First-principles data

compound	space group	case	theory	remark	result
Pt2ScSi	Cmcm	-	PET-OMAD-S (machine-learned potential)	-	compression modulus 180 GPa
Ir2Ni(100) surface	Immm	12.1 Å thick	optB88-vdW	-	calculated band-gap energy 0.00 eV
Cl2PtS2	C2/m	-	SevenNet-l3i5+D3(BJ) (machine-learned potential)	doubtful: it relaxed to a cell whose proportions differ from the given one's by over 8%	volume per atom 20.8 Å³/atom
GePd2Pt2Si	Imma	-	HSE06	-	electronic DOS in a window of about ±0.4 eV centered on the Fermi energy 0.161 states/eV per atom; energy relative to the composition-weighted average of PdPtGe and PdPtSi in their P4/nmm forms 4.864 meV per atom
S7Ta2TeW2	P3m1	neutral tellurium-on-sulfur antisite defect (Te_S) (site 3 of 7), 36-atom supercell, referenced to the pure elements	r2SCAN+D3(BJ)	-	formation energy E_f 1.30 eV
H2LiN	C2/c	isolated sheet, 2-layer	rVV10	-	cleavage energy E_cl 0.24 J/m²
CoCu2Ni3Pt2Ru8	I4mm	-	PBEsol	-	mass density 12.81 g/cm^3; average nearest-neighbor distance ⟨d_NN⟩ 2.570 angstrom; unit-cell edge length a 3.708 angstrom; unit cell dimension c 29.42 angstrom; average distance from Ni to its 12 nearest neighbors 2.574 angstrom; average distance from Co to its 12 nearest neighbors 2.573 angstrom
In3P2Sb	Cmc2_1	-	HISS+SOC	-	calculated smallest direct gap 0.841 eV; directionally averaged hole effective mass (harmonic mean) 0.157 m0
Bi2FeHfO6(010) surface	P2_1/c	6.0 Å thick	HSE06	-	maximum atom-resolved spin moment 4.041 μ_B
Cd4Se5TeZn2	P3m1	neutral zinc-on-cadmium antisite defect (Zn_Cd) (site 3 of 4), 36-atom supercell, referenced to the pure elements	mBEEF	doubtful: it includes the strain energy of another functional's geometry	formation energy E_f -0.19 eV
wolframite-type FeMoO4	P2/c	(001) surface, 9.8 Å film	PBEsol	-	surface energy γ 0.91 J/m²
AlCr3Mn2S8	R-3m	neutral native sulfur interstitial (S_i), simulation box of 28 atoms	r2SCAN	-	total magnetization of the cell 2 μ_B; maximum atom-resolved spin moment 4.306 μ_B